HgSCl (C2/m, No. 12)
functional: r²SCAN+rVV10
ΔE_f: -0.44 eV per atom

V4Mn2CoSi (R-3m)
functional: r2SCAN meta-GGA
mean E_vac for a set of vacancies: 1.90 eV